Computed values

[optPBE-vdW] Ga4SbBi3 (space group R3m), +3.38% shear strain between [1-100] and [0001]: density of states within about 0.2 eV of the Fermi energy = 0.088 states/eV per atom
[rev-vdW-DF2] Pd3BaGe (space group Imma) (remark: doubtful: it includes the strain energy of another functional's geometry): formation enthalpy = -0.6 eV/atom
[HSE03] simple hexagonal Sn: calculated VBM–CBM gap = 0.0 eV; vs experimental value: Sn (α (gray tin), Fd-3m): band gap = 0.0 eV (zero-gap)
[PBEsol+D3] corundum-type Ga2O3: calculated direct band gap = 3.002 eV; vs experimental value: smallest direct gap = 5.3 eV (α (corundum))
[LDA] TiRhP (space group Pnma): density of states within about 0.4 eV of the Fermi energy = 0.406 states/eV per atom
[PET-OMat-S+D3(BJ) (machine-learned potential)] ZrSiS (space group P4/nmm), -3% biaxial strain in the (110) plane, other dimensions held: strain energy per atom = 35.19 meV per atom, direction-averaged in-plane stress σip (positive for tension) = -12.44 GPa
[rev-vdW-DF2] Sn4TaS6Se4 (space group P3m1): formation enthalpy = -0.5 eV/atom
[r2SCAN-L] Ti2SiN (space group R-3m): volume = 13 A^3/atom
[PBEsol] Cu2Pt5Nb (space group I4/mmm): formation enthalpy = -0.4 eV/atom
[r2SCAN] cubic Sn2Bi2O7, +2% uniaxial strain along [110]: energy at which optical absorption first reaches 10 per micrometre = 3.950 eV, R at 589 nm = 17.35 %, RI at 589 nm = 2.428, extinction coefficient at 589 nm = 0.000, RI at 193 nm = 2.058, extinction coefficient at 193 nm = 1.954
[PBEsol+DMFT] Fe3Co4Si2 (space group P-3m1): calculated VBM–CBM gap = 0.0 eV
[OFR2] TaCoIrNi (space group Pmmm): density of states within about 0.2 eV of the Fermi energy = 0.461 states/eV per atom, average electron speed at the Fermi level = 3.307 10⁵ m/s, DOS spin polarization near EF = -57.33 %, maximum site-projected spin moment = 0.672 μ_B
[MS-B86bl] Ta3ZrMg5 (space group C2/c): density of states within about 0.4 eV of the Fermi energy = 0.587 states/eV per atom
[HSE06] Ba3Tb2O5Cl2 (space group I4/mmm), -1.2% biaxial strain in the (110) plane: net magnetization = 1.0 μB per atom
[PBEsol] SnCdPb2S4 (space group R3m): harmonic average of the effective mass of holes over crystal directions = 0.270 m_0
[PBEsol] LiKCsSb (space group P2_1/m): electron band mass = 0.18 m_0